First-principles data

We ran WC on a (11-20)-oriented surface of Cd1 Hg1 Te2 in R3m, no. 160 (slab thickness = 9.2 Å) and found that its ionization energy is 5.0 eV. We ran PET-OMat-S (machine-learned potential) on a neutral Li antisite on the I site in I1 Li1 O3 in P6$_{3}$, no. 173 (30-atom supercell, referenced to the pure elements) and found that its E$_{f}$ is 2.9 eV.